RbCu2Sb2 (C2/m) was studied in r2SCAN+rVV10, where its shear modulus equals 20 GPa and its Young's modulus equals 50 GPa. Within r2SCAN, PdHfSi (Pnma) is found to have a shear modulus of 101 GPa and a Young's modulus of 256 GPa. MgTi11O20 (Cm) was studied in r2SCAN+U, where its shear modulus equals 67 GPa and its Young's modulus equals 177 GPa. Ir₂MgSi (Fm3̄m) was studied in r2SCAN, where its shear modulus equals 98 GPa and its Young's modulus equals 260 GPa. Within r2SCAN+rVV10, Mo₂RuSe₄ (P1̄) is found to have a shear modulus of 33 GPa and a Young's modulus of 82 GPa. Ca3Mg2Ni13 (R-3m) was studied in r2SCAN, where its shear modulus equals 60 GPa and its Young's modulus equals 154 GPa. La3AsN2 (Pmmn) was studied in r2SCAN, where its shear modulus equals 29 GPa and its Young's modulus equals 75 GPa. Ir₄Rh (I4/m) was studied in r2SCAN+rVV10, where its shear modulus equals 232 GPa and its Young's modulus equals 576 GPa. Within r2SCAN, Ag₂Cu₃ (P4/nmm) is found to have a shear modulus of 31 GPa and a Young's modulus of 86 GPa. Within r2SCAN, Mg3Rh2Cd3 (R3m) is found to have a shear modulus of 24 GPa and a Young's modulus of 66 GPa. Mo3C2 (R-3c) was studied in r2SCAN, where its shear modulus equals 105 GPa and its Young's modulus equals 283 GPa. Within PBEsol, Ti₂Ge (P6̄2m) is found to have a shear modulus of 80 GPa and a Young's modulus of 203 GPa. Within r2SCAN, CaAl2O4 (P4122) is found to have a shear modulus of 103 GPa and a Young's modulus of 262 GPa. ScSiS₃ (P3̄1m) was studied in r2SCAN, where its shear modulus equals 15 GPa and its Young's modulus equals 38 GPa. Within r2SCAN, Pt₄B₃ (C2/c) is found to have a shear modulus of 33 GPa and a Young's modulus of 94 GPa. Within r2SCAN, L21 InCu₂Tb is found to have a shear modulus of 44 GPa and a Young's modulus of 115 GPa. Within r2SCAN, Al₃Zr₄ (P6/mmm) is found to have a shear modulus of 87 GPa and a Young's modulus of 207 GPa. CuRh₃La₂ (R3̄m) was studied in r2SCAN, where its shear modulus equals 33 GPa and its Young's modulus equals 92 GPa. Within r2SCAN, NbReSi (Ima2) is found to have a shear modulus of 115 GPa and a Young's modulus of 300 GPa. Ca₂Sr₂NF₅ (Immm) was studied in r2SCAN+rVV10, where its shear modulus equals 35 GPa and its Young's modulus equals 90 GPa. Y₄Sb₃Se (Cmmm) was studied in r2SCAN, where its shear modulus equals 43 GPa and its Young's modulus equals 106 GPa. Within r2SCAN, TiHf₂N₃ (P6₃mc) is found to have a shear modulus of 172 GPa and a Young's modulus of 428 GPa. Within r2SCAN, RhTi₉Sc₈B₃₆ (R3̄m) is found to have a shear modulus of 230 GPa and a Young's modulus of 516 GPa. Within r2SCAN, NbGa2 (I41/amd) is found to have a shear modulus of 66 GPa and a Young's modulus of 170 GPa. Pt₂YLi₃ (P3̄m1) was studied in r2SCAN, where its shear modulus equals 25 GPa and its Young's modulus equals 68 GPa. Within r2SCAN, Na₅H₇Se₄O₁₈ (P1̄) is found to have a shear modulus of 18 GPa and a Young's modulus of 45 GPa. ZnTiN₂ (zinc titanium nitride) (I4̄2d) was studied in r2SCAN, where its shear modulus equals 63 GPa and its Young's modulus equals 169 GPa. Zn₂GeTe₄ (I4̄2m) was studied in r2SCAN+rVV10, where its shear modulus equals 20 GPa and its Young's modulus equals 50 GPa. SbAs₃Te₆ (P2₁/m) was studied in r2SCAN+rVV10, where its shear modulus equals 9 GPa and its Young's modulus equals 23 GPa. Within r2SCAN, Ni9O10 (P-1) is found to have a shear modulus of 94 GPa and a Young's modulus of 243 GPa. Within r2SCAN, Ir₃Ru₂ (C2/c) is found to have a shear modulus of 162 GPa and a Young's modulus of 423 GPa. SrO₂ (strontium peroxide) (I4/mmm) was studied in r2SCAN+rVV10, where its shear modulus equals 52 GPa and its Young's modulus equals 130 GPa.